1. BiCaPO6 [P312]: DFT (PBEsol) static dielectric constant κ 12.9